{"formula": "(100)-oriented freestanding β-Ga2O3 (C2/m) film 6 cation layers thick", "case": "indexed on a 12.2 × 3.0 × 5.8 Å cell, 2×1 cell, bare, doped with 2 N for O and 1 O vacancy per 35 Å² cell, dopants in the second cation layer", "xc": "r2SCAN+rVV10", "remark": "not checked against measurements", "mean cation-only coordination number of N": 4, "average N bond length [angstrom]": 1.920, "average Bader charge of N [e]": -1.58, "shortest N–V_O distance [angstrom]": 4.06, "min. N–N pair distance [angstrom]": 3.07, "shortest distance from O vacancy to N [Å]": 2.28}